Simulation summary

Task: estimate the DFT (r2SCAN) result for Hf on Al's site next to Li on Al's site in wurtzite AlN (space group P63mc) (charge -1, atom: N with 2 Al at 1.83 Å, 1 Hf at 1.96 Å and 1 Li at 2.08 Å, 2.0 Å from the defect).
Answer: N Bader charge q (ground state) -2.06 e and Bader charge difference Δq of N (defective minus pristine crystal) 0.34 e